{"compound": "ZnO (zinc monoxide)", "system": "O-site C, 1×10^20 uncharged defects per cm³, each with 2 unpaired electrons", "method": "HSE06 (partly with r2SCAN force constants) + T-matrix and Boltzmann transport", "remark": "the same calculation in r2SCAN missed its lab check; leaves out scattering by the defect's spin or reorientation; the change in the bonds probably reaches beyond the atoms calculated; from a small supercell, whose images affect the defect strongly", "mean phonon relaxation rate due to defect scattering at 1.5 THz [ns⁻¹]": 21, "mean phonon relaxation rate due to defect scattering at 2 THz [ns⁻¹]": 48, "mean phonon relaxation rate due to defect scattering at 3 THz [ns⁻¹]": 37, "mean phonon relaxation rate due to defect scattering at 4 THz [ns⁻¹]": 23}
{"compound": "NiAl", "space_group": "Pm-3m", "system": "step along [010] on the Al-ended (100) surface, unreconstructed, one layer high, from the vicinal (301) surface with terraces 8.6 Å wide, lowest-energy edge termination in PBEsol at midway chemical potentials, whose least coordinated atom is Al with 8 neighbours, with 0.5 fewer Al atoms per period than the crystal and its terraces would have", "method": "r2SCAN+rVV10 on rescaled PBEsol geometries", "remark": "this method missed its lab check; not converged with the slab's thickness or the k-mesh", "ledge energy per edge period with μ at the mean of its pure-element bounds [meV]": 70, "step formation energy β per unit length (chemical potentials halfway between the elemental limits) [meV/Å]": 24.7, "step energy per repeat unit under Ni-rich conditions (Δμ_Ni = 0 relative to elemental Ni) [meV]": -274, "step energy per repeat unit under Al-rich conditions (Δμ_Al = 0 relative to elemental Al) [meV]": 415}
{"compound": "2H-WSe2", "space_group": "P63/mmc", "system": "vacancy of Se, 2H polytype, at the measured lattice, charge 0", "method": "r²SCAN", "remark": "such values missed their lab check, which had only other elements", "initial-state W 4f BE shift vs. the perfect crystal (avg. of 3 atoms, 2.5 Å from defect center) [eV]": 0.04, "initial-state Se 3d BE shift vs. the perfect crystal (avg. of 6 atoms, 3.2 Å from defect center) [eV]": 0.00, "ΔEB(Se 3d) w.r.t. perfect bulk (initial-state approx., 1 atom, 3.5 Å from defect center) [eV]": -0.10, "initial-state Se 3d BE shift vs. the perfect crystal (avg. of 3 atoms, 3.7 Å from defect center) [eV]": -0.02, "initial-state W 4f BE shift vs. the perfect crystal (avg. of 3 atoms, 4.1 Å from defect center) [eV]": 0.04, "initial-state Se 3d BE shift vs. the perfect crystal (avg. of 6 atoms, 4.7 Å from defect center) [eV]": 0.09}
{"compound": "gas-phase dissociative ionization e⁻ + SiMe(OMe)3 → Si(OMe)3⁺ + CH3 + 2 e⁻", "method": "PBE0-D3(BJ)//ωB97X-D3(BJ)", "remark": "not checked against measurements", "thermochemical onset at 0 K [eV]": 10.16}